DFT results

cubic AgNi₄Sc [F4̄3m, cubic], cell parameters taken from NdNi₄Ag by DFT (LDA) → density of states within about 0.2 eV of the Fermi level 1.161 states/eV per atom
Sr2Al2Si2PN5 [P1] by DFT (PBEsol) → computed band gap 2.66 eV